[r²SCAN + Landauer transport] Sn at the Σ3 (112) coherent twin (symmetric tilt about [1-10]) in bcc W, occupying W lattice sites, 2.71 solutes per nm² (remark: this method missed its lab check on pure metals' clean boundaries; may not be converged): specific resistance added to the clean boundary's = 0.611 fΩ m², specific resistance = 1.61 fΩ m², mean electron reflection probability = 57.4 %, Landauer conductance per area = 0.3571 ×10¹⁵ S/m²
[rev-vdW-DF2] clean Co(0001) single-crystal surface, ordered monolayer of the carboxylic acid C7HF5O2 (R-COOH → RCOO* + ½ H2, R = pentafluorophenyl) (remark: not checked against measurements; a small difference, which magnifies errors): reaction energy per added molecule (on going from 2.72 to 3.17 per nm², negative if favourable) = -2.4 eV, reaction energy per added molecule (on going from 3.17 to 3.81 per nm², negative if favourable) = -1.9 eV
[HISS] substitutional N on the O site plus added H near the a-SiO2/a-InGaZnO4 heterointerface (interface model 2), 1.5 Å from interface 1 on the amorphous InGaZnO4 side (remark: one site in one model; includes a wider rearrangement of the stack; a lower state of another sort isn't counted; an unsure charge correction; the passivant doesn't stay bonded at the defect; not checked against measurements): binding energy (positive if bound) relative to a free H atom (charge +5 before and after) = 3.84 eV
[PBEsol on rescaled r²SCAN geometries] Mo [Im-3m], freestanding [100]-oriented nanowire, 1.95 nm in diameter,, 60 atoms in one repeat length: density of states at the Fermi level = 0.800 states/(eV atom)